compound  case  method  remark  mean nearest-neighbour distance of aluminum [Å]  Al displacement from the substitutional site [Å]  average nearest-neighbor distance of the replaced atom in the undoped crystal [Å]
Al-doped InAs (F-43m, 2.8×10²⁰ cm⁻³, 1.56% of In sites substituted)  periodic array of neutral dopants, at the undoped r2SCAN+rVV10 lattice, site symmetry -43m  r2SCAN  not checked against measurements  2.486  0.00  2.634